First-principles data

formula & case & theory & Bader charge of the B atom (in the second atomic layer) [e] & Bader charge of the B atom (in the fourth atomic layer) [e] & Bader charge of the B atom (in the sixth atomic layer) [e] \\
\hline
AlN(000-1) with adsorbed H & neutral B atom on Al's site, 75% H coverage of the top-layer atoms, lateral cell area 1.00 nm² & r2SCAN+rVV10 & 2.23 & 2.18 & 2.18 \\